Simulation summary

compound, space group, system, measured, theory, remark, result
CdPbBi2, P-4m2, on the lattice of CdGeBi2, -, DFT-PBEsol, doubtful, mean carrier speed at the Fermi energy 6.530 10⁵ m/s
ZrSeTe, P3m1, on the lattice of PtSeTe, -, LDA (VWN), -, mean carrier speed at the Fermi energy 4.124 10⁵ m/s
WSi, Cmmm, -, -, DFT-PBEsol, doubtful, mean carrier speed at the Fermi energy 8.116 10⁵ m/s
B2 CuZr, -, -, -, DFT-PBE, -, mean carrier speed at the Fermi energy 2.965 10⁵ m/s
cobalt(II) selenide (CoSe), P6_3/mmc, -, -, DFT-r2SCAN, doubtful, mean carrier speed at the Fermi energy 2.953 10⁵ m/s
S, Pm-3m, -, -, PBE+D3(BJ), doubtful, mean carrier speed at the Fermi energy 14.89 10⁵ m/s
Pd3Sn, P-6m2, +1.2% biaxial strain in the (0001) plane, -, revTPSS, -, mean carrier speed at the Fermi energy 4.034 10⁵ m/s
Fe2PBr, R-3m, -, -, DFT-PBEsol, -, mean carrier speed at the Fermi energy 1.440 10⁵ m/s; largest local spin magnetic moment μ_spin 0.996 μB
ScVMnCo, P4mm, -, -, DFT-PBE, -, mean carrier speed at the Fermi energy 2.359 10⁵ m/s
hcp Ni, P63/mmc, -, -, revPBE, doubtful, mean carrier speed at the Fermi energy 2.182 10⁵ m/s
zirconium nitride (ZrN), P6_3/mmc, +1.6% biaxial strain in the (0001) plane, -, WC, doubtful, mean carrier speed at the Fermi energy 4.637 10⁵ m/s
alpha-manganese telluride, P6_3/mmc, -2% biaxial strain in the (0001) plane, "unstrained MnTe (NiAs type, P63/mmc): ordered moment 5 μB (for Mn)", DFT-PBE, -, mean carrier speed at the Fermi energy 3.302 10⁵ m/s; largest local spin magnetic moment μ_spin 3.811 μB; average in-plane stress (tensile positive) -1.511 GPa